| crystal | symmetry | system | functional | remark | result |
|---|---|---|---|---|---|
| K2CaH3F | Immm | -1% equibiaxial strain in (001) | PBEsol+D4 | without LO-TO splitting | highest phonon wavenumber at q = 0 (without LO–TO splitting) 1344 cm^-1 |
| BaSrAl4S4Se4 | C222 | 4 GPa | r²SCAN | - | frequency of the lowest Γ-point optical mode (negative values denote imaginary frequencies) 31.28 cm^-1 |
| CuCdAlS3 | Cm | - | MACE-MPA-0 (machine-learned potential) | - | bulk modulus 63 GPa |
| Mg2In3GaO8 | R-3m | - | HSEsol+SOC | - | calculated Eg^dir 3.525 eV |
| LaCuSn3 | I4mm | - | r²SCAN | - | volume 25.2 A^3/atom |
| ordered In0.5Ga0.5As | Cm | +1.5% equibiaxial strain in (001) | LDA | - | E_strain 3.809 meV per atom; average in-plane stress (σxx + σyy)/2 (tensile > 0) 1.597 GPa |
| SrCdIn | Imm2 | - | PBEsol | - | electronic density of states near the Fermi level (within about 0.4 eV) 0.446 states/eV per atom; highest phonon frequency at q = 0 for the cell used in the calculation 151.0 cm^-1 |
| BaMgAl | I4/mmm | +2% [110] uniaxial strain, lateral dimensions fixed | HSE06 | - | electronic density of states near the Fermi level (within about 0.2 eV) 0.576 states/eV per atom; E_strain 2.155 meV per atom; σ (uniaxial, tension positive) 1.000 GPa |
| MgZrCo4 | F-43m | - | PBEsol | - | electronic density of states near the Fermi level (within about 0.2 eV) 1.253 states/eV per atom; spin polarization near the Fermi level -48.92 %; Voigt–Reuss–Hill shear modulus 72.25 GPa; Hill Young's modulus EH 189.8 GPa; elastic modulus C11 246.7 GPa; elastic modulus C12 131.2 GPa |
| KInC2O6 | R-3 | +1.6% biaxial strain in the (0001) plane, other dimensions held | HISS | - | calculated band gap 6.51 eV |
| Ti6C | P-31m | on the lattice of Ti6N | LDA | - | electronic density of states near the Fermi level (within about 0.2 eV) 0.965 states/eV per atom |
| Ta3Ti3Ge2Si | P-62m | - | PBEsol | - | bulk modulus 186 GPa |
| Na2HgSiS4 | I-42m | - | WC | - | volume 24.2 A^3/atom |
| Mg3Y2Sc | P4/mmm | - | r²SCAN | - | basal-plane ρe-ph at 300 K 33.93 μΩ·cm; 300 K lattice-scattering resistivity along c 36.53 μΩ·cm; electron-phonon coupling strength λ 0.368; mean free path of electrons at 300 K 4.092 nm |
| W3TiSi8 | P4/mmm | - | PET-OMAD-S (machine-learned potential) | - | frequency of the lowest Γ-point optical mode (negative values denote imaginary frequencies) 81.95 cm^-1 |
| IrGaO4 | Cmmm | - | r²SCAN | - | a-axis length 6.318 Å; unit-cell edge length b 6.421 Å; unit-cell parameter c 3.070 Å; mass density 8.692 g/cm³; average nearest-neighbor distance ⟨dNN⟩ 1.945 Å; mean interatomic distance between gallium and its 6 nearest neighbouring atoms 1.976 Å |